compound  method  remark  result
a-Si₁₁.₅As₂₄Se₆₄.₅ (at.%)  a learned potential  -  mass density ρ_m 3.811 g/cm³; number density (ρ_N) 31.81 atoms/nm³; average coordination 2.473
a-ZnO–In₂O₃–SnO₂ (47.9 mol% ZnO, 22.7 mol% In₂O₃, 29.4 mol% SnO₂)  DFT (r2SCAN)  a learned potential made the glass  static dielectric constant 15.0
a-In₂O₃–SnO₂ (62.6 mol% In₂O₃, 37.4 mol% SnO₂)  DFT (r2SCAN)  a learned potential made the glass  static dielectric constant 15.4
a-Ge₃₃Te₃₇Se₂₀S₁₀ (at.%)  r2SCAN+rVV10  a learned potential made the glass  material density 4.731 g/cm³; E 20.4 GPa; mean coordination number ⟨r⟩ 2.67; average bond length 2.513 Å; formation energy per atom -0.0709 eV/atom
a-Ge₂₄Sb₃₇Se₃₉ (at.%)  r2SCAN with HSE06's shift  a learned potential made the glass; this method failed a lab check: Tauc gap, between like materials  calculated E_g (Tauc) 0.609 eV
a-Ge₅₀Te₃₄S₁₆ (at.%)  r2SCAN with HSE06's shift  a learned potential made the glass; this method failed a lab check: Tauc gap, between like materials  calculated E_g (Tauc) 0.461 eV
a-Si₀.₅₆La₀.₃₂B₀.₁₂O₀.₈₇N₀.₆₁  DFT (r2SCAN)  a learned potential made the glass  static dielectric constant 13.2
a-C₂₉H₂₈Si₂₇N₁₆ (2.484 g/cm3)  DFT (r2SCAN)  a learned potential made the glass  static dielectric constant 8.49